Computed values

crystal & symmetry & case & method & remark & formation energy E$_{f}$ [eV] \\
\hline
SnIrSr$_{5}$N$_{2}$ & P4/mmm & neutral Ir-on-Sn antisite, 36-atom supercell, referenced to the pure elements & PBEsol & not the ground state & 3.04 \\
Mo$_{2}$BaF$_{8}$ & Immm & neutral interstitial Cu atom, 33-atom supercell, referenced to the pure elements & HSE06 & not the ground state & 3.05 \\
ordered Mg$_{2}$Si$_{0.25}$Ge$_{0.75}$ & Pm-3m & neutral vacant Ge site, 24-atom supercell, referenced to the pure elements & LDA & doubtful & 2.50 \\
PdBiSe & P3m1 & neutral N interstitial, 27-atom cell, from the pure elements & HSE06 & doubtful: it includes the strain energy of another functional's geometry & 2.42 \\
Sn$_{2}$Y$_{2}$La$_{2}$O & I4/mmm & neutral O self-interstitial, 35-atom supercell, referenced to the pure elements & PBEsol & - & -4.74 \\
Ga5Al3Sb8 & Amm2 & neutral Ga vacancy (site 2 of 3), 32-atom cell, from the pure elements & PET-OMAD-S (machine-learned potential) & - & 2.13 \\
GaCuZr & F-43m & neutral vacant Zr site, 48-atom supercell, referenced to the pure elements & r²SCAN+SOC & - & 4.31 \\
MnNi2Zn & P4/mmm & neutral Mn vacancy, 32-atom cell, from the pure elements & PET-OMat-S (machine-learned potential) & doubtful: it relaxed to a cell whose proportions differ from the given one's by over 8% & 1.59 \\